Al3B2P3As2 in R3m, +1.5% biaxial strain in the (0001) plane by MACE-MPA-0 (machine-learned potential) => lowest optical-branch frequency at the BZ center (negative for an imaginary mode) 65.78 1/cm
tetragonal Ge2HfV2Zr in I4mm, #107 by r²SCAN => lowest optical-branch frequency at the BZ center (negative for an imaginary mode) 115.7 1/cm
rhombohedral As2CdK3Rb in R3m, #160 by r²SCAN => lowest optical-branch frequency at the BZ center (negative for an imaginary mode) 36.29 1/cm
trigonal AgIn3La2 in P3m1, #156 by PBEsol => lowest optical-branch frequency at the BZ center (negative for an imaginary mode) 75.91 1/cm
rhombohedral CrF6Rb in R-3, #148 by HSE06 => lowest optical-branch frequency at the BZ center (negative for an imaginary mode) -180.2 1/cm
orthorhombic CrW3 in Cmmm, #65 by PBEsol => lowest optical-branch frequency at the BZ center (negative for an imaginary mode) 97.46 1/cm
Ba2Pd2SiGe5 in Amm2, +1.2% shear strain between [010] and [100] by PBEsol => lowest optical-branch frequency at the BZ center (negative for an imaginary mode) 83.19 1/cm
monoclinic AlN6Sc5 in P2/m, #10 by MACE-MPA-0 (machine-learned potential) => lowest optical-branch frequency at the BZ center (negative for an imaginary mode) 156.7 1/cm
famatinite (Cu3S4Sb), (100) plane strained biaxially by +2.4%, remaining dimensions unchanged by r²SCAN => lowest optical-branch frequency at the BZ center (negative for an imaginary mode) 75.38 1/cm
wurtzite CdTe in P63mc, at 4 GPa by LDA => lowest optical-branch frequency at the BZ center (negative for an imaginary mode) 15.66 1/cm
cubic Cr2Ti in Fd-3m, #227, under biaxial strain of -1.5% in the (001) plane by MACE-MPA-0 (machine-learned potential) => lowest optical-branch frequency at the BZ center (negative for an imaginary mode) 177.4 1/cm
orthorhombic Al2As3Ga2P in Fmm2, #42 by PBEsol => lowest optical-branch frequency at the BZ center (negative for an imaginary mode) 86.11 1/cm
InGaPBi in Cc by PBEsol => lowest optical-branch frequency at the BZ center (negative for an imaginary mode) 37.62 1/cm
trigonal GaInSeTe in P3m1, #156, under biaxial strain of -1% in the (0001) plane by MACE-MPA-0+D3(BJ) (machine-learned potential) => lowest optical-branch frequency at the BZ center (negative for an imaginary mode) 16.85 1/cm
cubic AsFeNb in F-43m, #216 by PET-OMat-S+D3(BJ) (machine-learned potential) => lowest optical-branch frequency at the BZ center (negative for an imaginary mode) 238.3 1/cm, average lattice thermal conductivity at 300 K 40.33 W/mK, directionally averaged lattice thermal conductivity at 300 K without isotope scattering 40.54 W/mK
t-zirconium(IV) oxide, +4.5% shear deformation between [100] and [001] by r²SCAN => lowest optical-branch frequency at the BZ center (negative for an imaginary mode) 109.0 1/cm, average ε∞ 5.056, isotropically averaged refractive index n(λ → ∞) 2.249; vs experiment: ZrO2 (tetragonal, P42/nmc): refractive index = 2.05 (film, visible region, approximate); unstrained ZrO2 (tetragonal, P42/nmc): electronic permittivity = 4.9 (average over directions)
tetragonal C5Si4Ti in I-4, #82 by PET-OMAD-S (machine-learned potential) => lowest optical-branch frequency at the BZ center (negative for an imaginary mode) 275.0 1/cm
monoclinic ordered Ta5Mo0.5W0.5 in C2/m, #12 by PET-MAD-S 1.6 (machine-learned potential) => lowest optical-branch frequency at the BZ center (negative for an imaginary mode) 71.54 1/cm
CaTeF6 in Fm-3m by PBEsol => lowest optical-branch frequency at the BZ center (negative for an imaginary mode) -29.67 1/cm, average ε∞ 2.211, isotropically averaged refractive index n(λ → ∞) 1.487, birefringence n∥ − n⊥ relative to the optic axis 0.000
trigonal AlClS in P3m1, #156 by HSE06+D3 => lowest optical-branch frequency at the BZ center (negative for an imaginary mode) 81.49 1/cm
tetragonal Ge2LuNbO8 in I-4, #82 by PET-MAD-S 1.6+D3(BJ) (machine-learned potential) => lowest optical-branch frequency at the BZ center (negative for an imaginary mode) 142.2 1/cm, average lattice thermal conductivity at 300 K 6.871 W/mK, basal-plane (⊥ c) lattice thermal conductivity at T = 300 K 8.245 W/mK, phonon thermal conductivity along the c-axis at 300 K 4.122 W/mK, directionally averaged lattice thermal conductivity at 300 K without isotope scattering 6.912 W/mK
AlNbO4 in I-4m2 by r²SCAN => lowest optical-branch frequency at the BZ center (negative for an imaginary mode) 177.7 1/cm
HgIn2PbBr4 in C2/m by PET-OMat-S (machine-learned potential) => lowest optical-branch frequency at the BZ center (negative for an imaginary mode) 14.89 1/cm
trigonal CV2 in P-3m1, #164, +2.4% [11-20] uniaxial strain by LDA (remark: doubtful: the cells may differ in a second way, such as a distortion that only some of them made, so their differences needn't come from the stated change) => lowest optical-branch frequency at the BZ center (negative for an imaginary mode) 259.2 1/cm
monoclinic AgAu2CsSe2 in C2/m, #12 by PBEsol => lowest optical-branch frequency at the BZ center (negative for an imaginary mode) 38.14 1/cm, average ε∞ 6.196, isotropically averaged refractive index n(λ → ∞) 2.489
trigonal PtSe6Sn2 in P-31m, #162, under biaxial strain of +1.5% in the (0001) plane by rVV10 => lowest optical-branch frequency at the BZ center (negative for an imaginary mode) 54.73 1/cm
rhombohedral Bi2S2Se in R-3m, #166, -0.8% [1-100] uniaxial strain by PET-OMat-S+D3(BJ) (machine-learned potential) => lowest optical-branch frequency at the BZ center (negative for an imaginary mode) 41.72 1/cm
tetragonal CoIn2 in P4/mmm, #123 by r²SCAN => lowest optical-branch frequency at the BZ center (negative for an imaginary mode) 80.73 1/cm
rhombohedral Co2In2Ni in R3m, #160, lattice parameters set to Co2NiAl2 values by r²SCAN => lowest optical-branch frequency at the BZ center (negative for an imaginary mode) 191.5 1/cm
triclinic InSb2Te in P-1, #2, under biaxial strain of -0.5% in the (010) plane by PBEsol => lowest optical-branch frequency at the BZ center (negative for an imaginary mode) 35.77 1/cm
MoPt2Al in P4/mmm by AM05 => lowest optical-branch frequency at the BZ center (negative for an imaginary mode) 84.58 1/cm
tetragonal Co5Ni in P4/mmm, #123 by HSE06 (remark: doubtful: the run may have ended in a false, metastable or unconverged electronic or spin state) => lowest optical-branch frequency at the BZ center (negative for an imaginary mode) 98.55 1/cm